## α-quartz SiO2 (P3221), nitrogen–fluorine complex (N_O–F_i), spin state with total moment 1 μB for defect charge +1 and 0 μB for defect charge 0
DD-r²SCAN results
remark: such barriers missed their lab check, and real ones can be far lower
hole capture barrier Eb (classical, CCD, initial charge state q = 0): 0.60 eV
ΔEb for h⁺ capture (Marcus), initial charge state 0: 0.45 eV

## wurtzite GaN (P63mc), Ru on Ga's site, charge +2, spin 1/2, about Cs symmetry, nucleus: N with 1 Ru at 1.88 Å and 3 Ga at 2.02 to 2.07 Å, 1.88 Å from the atom with the most spin
DFT-HSE06 results
¹⁴N isotropic hyperfine coupling constant: 0.45 MHz
dipolar hyperfine coupling T of ¹⁴N (A∥ = A_iso + 2T): 4.18 MHz
¹⁴N quadrupole coupling constant e²qQ/h: 1.38 MHz
η: 0.48
atomic spin population (Voronoi partitioning): 0.060 electrons
Ns↑ − Ns↓ in the atom's PAW sphere: 0.001 electrons

## N dangling bond (backed by two Si) near the interface of Si3N4 on GaN(1-100), 3.4 Å deep in a-Si3N4, measured from interface 2
DFT-r2SCAN results
remark: one site in one model; the same calculation in HSE06 missed its lab check
thermodynamic charge-state transition energy (+1/0) from the valence band top of GaN: 1.27 eV

## AlMo3 (Pm-3n), unsupported Ø 0.64 nm nanowire with [110] axial orientation, made, 15 atoms per unit cell, composition Al4Mo11
RPBE on rescaled r²SCAN geometries results
g(EF), electronic density of states per atom at the Fermi level: 0.825 states/(eV atom)

## TiSi (Pnma), bromine interstitial migration, parallel to [010], the direction of highest diffusivity, in Br2 gas at 1 bar, treated as a dilute solid solution with no compound phases, at equilibrium Br replaces one Si and pushes it off its site
PBEsol + harmonic transition-state theory on rescaled r²SCAN geometries and vibrations results
remark: not checked against measurements; the lowest interstitial has a host atom off its site, which may take a high barrier to reach; in the undisturbed crystal it would dissolve less, bind to vacancies more strongly and perhaps move faster; the small cell strains the interstitial, raising its energy; the small cell strains the saddle, raising its energy; one saddle of the network is mostly a move of host atoms, with an assumed prefactor; reaching this path from the most stable site may cost more
base-10 logarithm of the permeability in atoms per meter per second at 100 °C: -83.4
base-10 logarithm of the permeability in atoms per meter per second at 400 °C: -38.7
base-10 logarithm of the permeability in atoms per meter per second at 800 °C: -17.9

## monoclinic β polymorph of Ga2O3 (C2/m) with Ga-site Ta doping (site fraction 4.17%, dopant density 1.6×10²¹/cm³), dopants: neutral and periodic, site neighbors: 6 O, lattice: undoped r2SCAN, site symmetry: m, SOC: off
LAK on r²SCAN geometries results
remark: not checked against measurements
magnetic moment per impurity atom: 1.02 μ_B
on-site magnetic moment of tantalum: 0.73 μ_B
moment carried by the atoms neighbouring tantalum: 0.01 μ_B

## interstitial H in amorphous In-Ga-Zn oxide (In:Ga:Zn = 2:1:2), 161-atom sample no. 6
DD-PBE0 + transition-state theory with r²SCAN prefactors results
remark: a learned potential made the glass; the activation energy is too high, to judge by measurements
log10 diffusion coefficient (cm²/s) of the defect with charge +1 at T = 100 °C: -17.6
log10 diffusion coefficient (cm²/s) of the defect with charge +1 at T = 200 °C: -14.2
log10 diffusion coefficient (cm²/s) of the defect with charge +1 at T = 300 °C: -12.0
log10 diffusion coefficient (cm²/s) of the defect with charge +1 at T = 400 °C: -10.5

## WC (P-6m2), WC-type structure, in tension along [2-1-13], other stresses relaxed
RPBE results
remark: past the first instability in r2SCAN
true stress at 15% tensile strain: 54.5 GPa
true stress at 17.5% tensile strain: 54.8 GPa
true stress at 18.8% tensile strain: 54.2 GPa
true stress at 20% tensile strain: 52.8 GPa

## ZnGaInO4 (P2/m), lithium–nitrogen complex (LiZn–NO), ordered-cation cell, O site, neighbours 2 Ga + 2 Zn, d_avg = 2.03 Å, M = 1 μB (q = +3), M = 2 μB (q = +2), metastable at q = +3
DD-r²SCAN + one-dimensional multiphonon theory with HSE06 coupling results
remark: it has rearranged away from the named sites; one charge is never the lowest (negative U); from an extrapolated curve; other routes probably dominate; such values missed their lab check badly, and real capture can be far faster
direct MPE electron capture cross section at 300 K (initial charge +3): 5.8e-23 cm²

## non-crystalline In–Ga–Zn oxide with [In]:[Ga]:[Zn] = 3:2:1, In atom (bonded to 5 O; to 6 O without the defect; 2.10 Å from the defect) at an O vacancy (charge 0; the missing O was bonded to 3 In and 1 Zn; nearest metals In at 1.9 Å, Zn at 1.9 Å, In at 2.1 Å, In at 3.2 Å and Zn at 3.5 Å)
DFT-r2SCAN results
remark: such values missed their lab check, which had only other elements; a learned potential made the glass; it may ionize in a larger cell
C_Q(¹¹⁵In): 148 MHz
quadrupole asymmetry parameter η: 0.76

## initially bare Ru(10-10), after adsorbing 6.5 N per nm², reaction 1/2 N2(g) → N(surface), 0.92 nm² cell
r²SCAN+rVV10 results
remark: this method missed its lab check; r2SCAN+rVV10's magnetism here may be an artefact
mean differential reaction energy over the range from zero to this coverage: -0.73 eV
incremental reaction energy, averaged from 4.4 per nm² up to this coverage: -0.52 eV

## the reaction Co(iPr-amd)* → Co(CH3CH(CH3)NC(CH2)NCH(CH3)CH3)* + H* on Co/Si-terminated CoSi2(110), iPr-amd: N,N'-diisopropylacetamidinate
r²SCAN+rVV10//rev-vdW-DF2 results
remark: the same calculation in rev-vdW-DF2 missed its lab check; a much lower path may exist
intrinsic activation energy of the surface step, from the adsorbed reactant: 1.68 eV

## diffusion of the interstitial B along the (131) twin boundary in C54 TiSi2, a < b < c
DFT-PBEsol results
remark: not checked against measurements
migration barrier Em, [10-1] direction: 1.89 eV
Em in the plane, perpendicular to [10-1]: 1.89 eV
lowest activation energy for migration along the boundary minus that in the bulk: 0.14 eV
migration barrier in the easiest direction minus the bulk's, plus the segregation energy: -0.16 eV

## amorphous oxide of In and Ga in the atomic ratio 1:5, O atom (bonded to 1 In and 2 Ga at 1.86 to 2.08 Å), sample 4, generated by quenching, no defect introduced
HSE06 on r²SCAN geometries results
remark: such values missed their lab check; a learned potential made the glass
¹⁷O QCC (C_Q): 5.45 MHz

## the reaction Al(CH3)I2* → Al(CH3)I* + I* on Al/Cu-terminated θ-CuAl2(101)
harmonic transition-state theory on rev-vdW-DF2 results
remark: this method missed its lab check on barriers; the saddle has no imaginary mode on a rigid slab; the saddle is mainly another motion than the bond's breaking
log10 of the forward rate coefficient in s⁻¹ at 200 °C: 12.2
log10 of the forward rate coefficient in s⁻¹ at 300 °C: 12.2
log10 of the forward rate coefficient in s⁻¹ at 400 °C: 12.2
common logarithm of the rate constant of the back reaction in s⁻¹ per site, at 300 °C and unit coverages: 10.5
log10 of the reaction probability per gas-surface collision at 300 °C: 0.0

## MgZn3Se4 (P-43m), Nb on Mg's site, an ordered alloy
G₀W₀@r²SCAN + r²SCAN relaxation energies results
remark: less sure for a partly filled d or f shell; an unsure finite-size correction; the host's gap may be too narrow; not converged with the cell's size; not checked against measurements
ε(3+/2+) − Ev: 0.59 eV